Simulation summary

- AuPt2Ba2 [No. 15]: r2SCAN average interband ε₂ between 800 and 2500 nm 20
- GaMn3Ti4 [No. 47]: r2SCAN average interband ε₂ between 800 and 2500 nm 40
- In2Rh2Ca [No. 127]: r2SCAN average interband ε₂ between 800 and 2500 nm 22
- ordered BaMg0.5Zn0.5Sb2 [No. 119]: r2SCAN+rVV10 average interband ε₂ between 800 and 2500 nm 5.4
- SnRh2Y5 [No. 140]: r2SCAN average interband ε₂ between 800 and 2500 nm 33
- CoMn3Ti4 [No. 47]: r2SCAN average interband ε₂ between 800 and 2500 nm 32
- InSnF6 [Fm-3m]: r2SCAN average interband ε₂ between 800 and 2500 nm 0.09
- GaAu2Ag3 [No. 25]: r2SCAN average interband ε₂ between 800 and 2500 nm 48